First-principles data

LDA on r2SCAN+rVV10 geometries run on a free-standing (010) film of 6 cation layers cut from monoclinic (P21/c) HfO2, at +1.5% biaxial strain, bare (remark: not checked against measurements) finished: surface energy (mean of both faces, relative to the equally strained crystal) = 1.82 J/m2, energy relative to the bulk monoclinic (P21/c) phase without strain = 538.5 meV per cation, energy of the equally strained crystal that it was cut from relative to the bulk monoclinic (P21/c) phase without strain = 25.3 meV per cation, magnitude of the difference between its faces' vacuum levels = 0.00 eV
r2SCAN+rVV10 run on lone Cu adatom on two epitaxial Ni monolayers strained to the in-plane lattice of the underlying Co(0001) (remark: this method missed its lab check on metal adatoms; the added element's arrangement is assumed) finished: adsorption energy from the free atom (negative if bound) = -3.332 eV
r2SCAN on r2SCAN+rVV10 geometries run on α-cristobalite SiO2(101) with 4.9 single silanols per nm², C atom (in C2H5Zn; bonded to 3 H and C) of the adsorbed product of the step O-SiMe3* + ZnEt2 → O-ZnEt* + SiMe3Et (earlier: SiMe3(NMe2) binds at O-H and loses NMe2 as HNMe2), coverage 0.61 per nm² (remark: the product may have lower forms) finished: Bader charge of C (ground state) = 0.00 e, Bader charge of C (with the core hole, counting its charge) = -1.05 e, adsorbate's gain of Bader electrons with the core hole (which overstates the charge transfer) = 0.10
RPBE//rev-vdW-DF2 run on the reaction SiH3Br* → SiH2Br* + H* on Si-terminated tetragonal MoSi2(112) (remark: the reactant is unbound in this method, so this means little) finished: activation barrier from the adsorbed reactant = 0.51 eV
r2SCAN+rVV10 run on Y,Sc-codoped polar orthorhombic (Pca2_1) ZrO₂ with Y on 3.12% and Sc on 3.12% of the cation sites and compensating vacancies on 1.56% of the O sites, zero stress, single Zr₃₀YScO₆₃ SQS, lowest-energy unconstrained switching path found, 32 f.u. reversed (remark: not checked against measurements) finished: switching barrier = 27.6 meV per formula unit
CCSD(T)//ωB97X-D3(BJ) run on the gas-phase reaction H2O + SiH(OSiH3)3 → H2 + Si(OH)(OSiH3)3, second reactant: a molecular model of a hydride; surface modeled: silica (remark: not checked against measurements) finished: reaction enthalpy at 298 K = -107.9 kJ/mol
LAK ΔSCF on r2SCAN geometries run on amorphous In-Ga-Zn-O (In:Ga:Zn = 1:3:6), O atom (neighbours Zn at 1.91 Å (which has 3 O), Zn at 2.00 Å (5 O), Zn at 2.01 Å (3 O), Zn at 2.14 Å (4 O); 2.72 Å from the defect) at an O vacancy holding two H (charge 0; as two H on metals; the missing O was bonded to 1 In, 1 Ga and 2 Zn; nearest metals Ga at 1.8 Å, Zn at 1.8 Å, Zn at 2.5 Å, In at 2.9 Å and Zn at 3.5 Å) (remark: not checked against measurements; a learned potential made the glass; includes a lasting rearrangement of the glass) finished: core-level O 1s binding-energy shift (relative to its element's mean in the defect-free film) = -0.05 eV
rev-vdW-DF2//r2SCAN+rVV10 run on otherwise clean Si(111)-2×2 with adatoms, reaction Cl* + H* → HCl(g) (recombinative desorption) at an adatom and the nearest rest atom (Si-Cl and Ge-H), 1.54 nm² cell (remark: not checked against measurements) finished: reaction energy (to the separated products) = 1.92 eV, reaction energy (to the adsorbed products, before desorption) = 1.61 eV, desorption energy of the gaseous product = 0.31 eV
r2SCAN+rVV10 run on TaCl₅ adsorbed on freestanding monolayer h-BN, molecular adsorbate, areal density 0.74 nm⁻² finished: net Bader charge on the adsorbate = -0.02 e, vacuum level shift on adsorption = -0.13 eV
PBEsol on HSE06 geometries run on monoclinic ZrO₂, native Zr interstitial, charge +1, spin 1/2, about C1 symmetry, nucleus: Zr with 7 O at 2.06 to 2.33 Å and 1 Zr at 2.57 Å, 2.57 Å from the atom with the most spin finished: net spin on the atom (in its Voronoi cell) = 0.057 electrons
ωB97X-D3(BJ) run on MoOCl₄ + CH₃ → MoOCl₃ + CH₃Cl (abstraction, gas phase) finished: reaction entropy at 298 K and 1 bar = 34.7 J/(mol K), zero-point contribution to the reaction enthalpy = 16.5 kJ/mol
LAK on r2SCAN geometries run on heavily doped SiGe (F-43m) with 1.56% substitution of Si by Ga ([Ga] = 3.7×10²⁰ cm⁻³), ordered alloy, periodic dopants in charge state q = 0, undoped lattice parameters from r2SCAN, w/o SOC (remark: not checked against measurements) finished: band velocity relative to the undoped band's (corrected for the array's band folding, at the Fermi surface) = 0.97, spectral weight kept by the unfolded band (at the Fermi surface) = 91 %, share of the band on Ga (at the Fermi surface) = 3.3 %, share of the band on the replaced atom before doping (at the Fermi surface) = 0.6 %
ωB97M-V/SMD//B3LYP-D4 with no outer waters run on dication [Cu(CH₄N₂O)(H₂O)₅]²⁺ in water, octahedral, doublet, ligand bound by 1 carbonyl O; ligand, in any protonation state: urea finished: intrinsic atomic orbital charge on Cu = 1.46 e, intrinsic atomic orbital charge on the urea ligand = 0.11 e, mean intrinsic atomic orbital charge per water ligand = 0.08 e, intrinsic atomic orbital charge on the most positive H = 0.441 e, spin population on Cu = 0.80
LAK on r2SCAN geometries run on amorphous In-Ga-Zn-O (In:Ga:Zn = 1:2:1), Ga atom (bonded to 5 O; 3.86 Å from the defect) at an O vacancy holding two H (charge +2; as one H on metal and a hydroxyl; the missing O was bonded to 2 In, 1 Ga and 1 Zn; nearest metals Zn at 2.0 Å, Ga at 2.1 Å, In at 2.5 Å, In at 2.9 Å and Ga at 3.2 Å) (remark: such values missed their lab check; a learned potential made the glass) finished: quadrupole coupling C_Q of ⁷¹Ga = -12.3 MHz
PBE0-D3(BJ) run on gas-phase reaction Rh(iPr-amd)(CO)2 + NH3 → Rh(NH2)(CO)2 + HiPr-amd, iPr-amd: N,N'-diisopropylacetamidinato (remark: not checked against measurements; the saddle lies below the separated products; the barrier from the reactants' complex may be much higher) finished: activation enthalpy at 298 K (one step, from separated reactants) = 0.9 kJ/mol, activation entropy at 298 K and 1 bar (one step, from separated reactants) = -168 J/(mol K)
r²SCAN run on AlN (wurtzite), Sc content 16.7% of cation sites, (0001) thin film under +3% biaxial strain, one quasirandom Al₄₀Sc₈N₄₈ supercell (remark: not checked against measurements) finished: longitudinal sound speed along c at open circuit = 9.29 km/s